Simulation summary

Crystal  Case  Theory  Remark  Binding energy offset of the hafnium 4f7/2 photoemission peak from the substrate's own peak [eV]
amorphous HfO2 with 6.7 OH groups/nm²  surface Hf atom (bonded to 6 O, and to I of the adsorbate; 3.1 Å below the adsorbate-free surface's top heavy atom) beside intact adsorbed TiI4, adsorbed at a surface density of 0.84 × 10¹⁴ per cm²  PBEsol ΔSCF on r²SCAN+rVV10 geometries  its lab check passed, but had no case like this; one small patch, and a learned potential made the glass; less sure for a transition metal in a compound  0.29